{"compound": "hexagonal Au4C2N3F3", "space_group": "P-62m, No. 189", "method": "LDA", "volume per atom [Å^3/atom]": 14.6}
{"compound": "C14 Fe2W", "method": "SevenNet-l3i5 (machine-learned potential)", "volume per atom [Å^3/atom]": 12.2}